Calculated properties

cubic N1 Sc1 (Fm-3m) (fully relaxed (110)[1-10] shear deformation) was studied in RPBE (remark: the same calculation in r2SCAN missed its lab check; in r2SCAN an instability sets in before the peak), where its ideal shear strength (first maximum of the true stress) equals 18.4 GPa.
Within r2SCAN, tetragonal Al2 Cu1 (I4/mcm) (C16-type structure, fully relaxed shear deformation in the (110)[001] system) (remark: this method missed its lab check; the structure may change to another form before the highest stress; in r2SCAN an instability sets in before the peak) is found to have an ideal shear strength (first maximum of the true stress) of 9.05 GPa and a τ<sub>ideal</sub>/G of 0.234.
Within PBEsol, orthorhombic Ag3 Sn1 (Pmmn) (D0a, axes ordered b < c < a, shear system (010)[100] with the remaining five stress components relaxed) (remark: the same calculation in r2SCAN missed its lab check) is found to have an ideal shear strength (first maximum of the true stress) of 2.74 GPa.
Within RPBE, orthorhombic Ir1 Si1 (Pnma) (MnP-type, b < a < c, (101)[010] shear, all other stress components relaxed) (remark: the same calculation in r2SCAN missed its lab check; in r2SCAN an instability sets in before the peak) is found to have an ideal shear strength (first maximum of the true stress) of 10.4 GPa.
ZrN (Fm-3m) (in shear on (110) along [1-10], other stresses relaxed) was studied in r2SCAN (remark: this method missed its lab check; in r2SCAN an instability sets in before the peak), where its ideal shear strength (first maximum of the true stress) equals 26.3 GPa and its τ<sub>ideal</sub>/G equals 0.126.
ZrC (Fm-3m) (in shear on (110) along [1-10], other stresses relaxed) was studied in PBEsol (remark: the same calculation in r2SCAN missed its lab check; in r2SCAN an instability sets in before the peak), where its ideal shear strength (first maximum of the true stress) equals 31.8 GPa.
Within RPBE, hexagonal Co (P6<sub>3</sub>/mmc) (fully relaxed (0001)[1-100] shear deformation) (remark: the same calculation in PBEsol missed its lab check) is found to have an ideal shear strength (first maximum of the true stress) of 5.45 GPa.
cubic Ni (Fm-3m) (fully relaxed (110)[001] shear deformation) was studied in r2SCAN (remark: the same calculation in PBEsol missed its lab check; in PBEsol an instability sets in before the peak), where its ideal shear strength (first maximum of the true stress) equals 30.8 GPa.
Within HSE06 on r2SCAN geometries, hexagonal B1 N1 (P6<sub>3</sub>mc) (B4 structure, fully relaxed (pure) shear in the (0001)[1-100] system) (remark: the same calculation in r2SCAN missed its lab check; in r2SCAN an instability sets in before the peak) is found to have a theoretical shear strength estimated at the r2SCAN peak-stress strain of 78.2 GPa.
Within PBEsol, orthorhombic Ge1 Ni1 (Pnma) (MnP-type, b < a < c, (101)[010] shear, all other stress components relaxed) (remark: the same calculation in r2SCAN missed its lab check; the functionals may not fail in the same way) is found to have an ideal shear strength (first maximum of the true stress) of 7.85 GPa.